Within DFT-r2SCAN, Sc6Ag5Au in Cmmm is found to have an absorptive part of the interband relative permittivity at 0.5 eV of 69, an absorptive part of the interband relative permittivity at 0.75 eV of 20, an absorptive part of the interband relative permittivity at 1 eV of 8.2, an absorptive part of the interband relative permittivity at 1.25 eV of 7.6, an absorptive part of the interband relative permittivity at 1.5 eV of 7.3 and an absorptive part of the interband relative permittivity at 2 eV of 5.6.
triclinic C13H9ClN2O2S in P-1 was studied in r²SCAN+rVV10, where its ΔE(VB1–VB2) equals 0.14 eV.
tetragonal MgLaCa2 in I4/mmm was studied in DFT-r2SCAN, where its logarithmic derivative of the magnetic moment with respect to volume equals 0.68 and its B equals 23.7 GPa.
TaNbGaC in P-6m2 was studied in DFT-r2SCAN, where its worst-axis resistivity scaling figure of merit ρ0 × λ equals 32.2 ×10⁻¹⁶ Ω m².
cubic NpS2 in Fm-3m was studied in DFT-r2SCAN, where its magnitude of the Np spin magnetic moment with spin-orbit coupling equals 2.81 μB and its total spin moment M_spin with spin–orbit coupling (SOC) equals 2.87 μB per formula unit.
Within r²SCAN+rVV10, CuCrP2S6 in P21/c is found to have a ΔEf of -0.51 eV/atom.
K4MnMo3O12 in P-1 was studied in r²SCAN+U, where its mean Bader effective charge QB of K equals 0.88 e, its mean Bader effective charge QB of Mn equals 1.61 e, its mean Bader effective charge QB of Mo equals 2.73 e and its mean Bader effective charge QB of O equals -1.11 e.
tetragonal Ir3RuSr8O16 in I-4 was studied in DFT-HSE06, where its theoretical electronic band gap equals 0.98 eV.
monoclinic AuY4PTe2 in P2/m was studied in r²SCAN+rVV10, where its N(EF) with SOC equals 0.58 per eV per atom.
TlMnHfS3 in Cmcm was studied in DFT-r2SCAN, where its V/N equals 22.0 Å³ per atom.
ZnMn3O10 in P-1 was studied in r²SCAN+U+rVV10, where its bulk modulus K equals 44 GPa.
monoclinic SnPbCa2Cl8 in P2/m was studied in r²SCAN shifted to the HSE06 gap+SOC, where its index of refraction at 589 nm for light polarized 36° from the c-axis equals 1.94, its refractive index at 589 nm in a direction 36° from the a axis equals 1.96 and its refractive index for 589 nm light polarised parallel to the b-axis equals 1.98.
RuPtGa2 in P4/mmm was studied in DFT-r2SCAN, where its CIE 1976 lightness equals 76, its a* equals -1, its CIELAB yellow-blue coordinate b* equals 4 and its chroma in the CIE L*a*b* colour space equals 4.
Within DFT-r2SCAN, 121Sb Mössbauer spectroscopy of orthorhombic Sn3Ba2Sb in Fmmm is found to have an antimony isomer shift referenced to InSb of -1.85 mm/s, a Sb quadrupole coupling constant of 11.01 mm/s, a Vzz(Sb) of -25.1 ×10²¹ V/m² and an EFG asymmetry parameter η at the Sb site of 0.05.
rhombohedral PuTlNa2Cl6 in R3 was studied in r²SCAN+rVV10, where its total magnetic moment per atom equals 0.50 μB/atom.
orthorhombic IrCr2FeO8 in Cmmm was studied in r²SCAN+U, where its mean Bader basin volume V_Bader of Fe equals 7.4 Å^3, its mean Bader basin volume V_Bader of Cr equals 7.0 Å^3, its mean Bader basin volume V_Bader of Ir equals 10.8 Å^3 and its mean Bader basin volume V_Bader of O equals 11.0 Å^3.
Within DFT-r2SCAN, orthorhombic In3Ag3Zr2 in Pmmm (remark: metallic, and in good metals electrons carry most of the heat) is found to have a B/G of 3.06, a vl of 4.02 km/s, a transverse sound velocity of 1.92 km/s, a Debye-averaged speed of sound of 2.15 km/s, a Debye temperature of 235 K and a κ_min of 0.58 W/(m K).
tetragonal Au2NbTa2 in I4/mmm was studied in DFT-r2SCAN, where its absorption cross section per particle volume (C_abs/V) for a small sphere immersed in water, 400 to 700 nm equals 9.4 μm²/μm³ and its absorption cross section per particle volume (C_abs/V) for a small sphere immersed in water, 700 to 1350 nm equals 4.5 μm²/μm³.
tetragonal CuTl2SbS4 in I-4 was studied in r²SCAN+rVV10, where its ΔEf equals -0.32 eV/atom.
tetragonal In2Pd9Mg in P4/mmm was studied in DFT-r2SCAN, where its absorption cross section per particle volume (C_abs/V) for a small sphere immersed in water, 400 to 700 nm equals 17 μm²/μm³ and its absorption cross section per particle volume (C_abs/V) for a small sphere immersed in water, 700 to 1350 nm equals 5.3 μm²/μm³.
triclinic NiFe3Cr2P6O24 in P1 was studied in r²SCAN+U, where its ΔEf equals -2.17 eV/atom.
Within r²SCAN+U+rVV10, Rb2NaMnI6 in R-3m is found to have a total magnetic moment per atom of 0.00 μB/atom.
Within DFT-r2SCAN, TmCo3B2 in P6/mmm is found to have a G-modulus of 144 GPa, an elastic modulus of 354 GPa, a Poisson's ratio (μ) of 0.23, a density of 9.69 g/cm^3, a B of 218 GPa and a universal anisotropy factor AU of 0.10.
Within DFT-r2SCAN, monoclinic Pt5Pd2Fe5 in C2/m is found to have a mean Bader effective charge QB of Fe of 0.69 e, a mean Bader effective charge QB of Pd of -0.11 e and a mean Bader effective charge QB of Pt of -0.65 e.
orthorhombic Sn2MgTe3 in Fddd was studied in r²SCAN+rVV10, where its distance between the nearest magnesium and tellurium atoms equals 3.00 Å and its distance between the nearest tin and tellurium atoms equals 3.11 Å.
HfTi2Ni in P4/mmm was studied in DFT-r2SCAN, where its absorptive part of the interband relative permittivity at 0.5 eV equals 115, its absorptive part of the interband relative permittivity at 0.75 eV equals 71, its absorptive part of the interband relative permittivity at 1 eV equals 41, its absorptive part of the interband relative permittivity at 1.25 eV equals 37, its absorptive part of the interband relative permittivity at 1.5 eV equals 30 and its absorptive part of the interband relative permittivity at 2 eV equals 20.
monoclinic PtNb2Ta5 in C2/m was studied in DFT-r2SCAN, where its worst-axis resistivity scaling figure of merit ρ0 × λ equals 12.5 ×10⁻¹⁶ Ω m².
Within r²SCAN+U, VSb2F8 in C2/c is found to have a saturation magnetisation μ_0M_s of 0.18 T.
Within DFT-r2SCAN, tetragonal HfCaNa2H8 in I-4 is found to have a Vzz(Ca) of -0.42 ×10²¹ V/m², an EFG asymmetry parameter η at the Ca site of 0.00, a Ca NQCC (absolute value) of 0.418 MHz, a highest-frequency Ca NQR line of 0.090 MHz, a Vzz(Hf) of -19.0 ×10²¹ V/m² and an EFG asymmetry parameter η at the Hf site of 0.00.
monoclinic ErO2H2Cl in P21/m was studied in r²SCAN+rVV10, where its mean Bader basin volume V_Bader of Er equals 12.6 Å^3, its mean Bader basin volume V_Bader of O equals 12.7 Å^3, its mean Bader basin volume V_Bader of H equals 2.1 Å^3 and its mean Bader basin volume V_Bader of Cl equals 25.9 Å^3.
Within r²SCAN+rVV10, orthorhombic NpAuRbTe3 in Cmcm is found to have a mean energy of the filled neptunium 5f states measured from the valence band edge of -0.97 eV, a number of electrons in occupied 5s states per Te atom of 1.7, a mean energy of the filled tellurium 5s states measured from the valence band edge of -10.62 eV, a number of electrons in occupied 5p states per Te atom of 4.5 and a mean energy of the filled tellurium 5p states measured from the valence band edge of -2.05 eV.
Within DFT-r2SCAN, BaAg9In2 in R-3m is found to have a real dielectric function ε1(633 nm) of -16 and an ε2 at 633 nm of 10.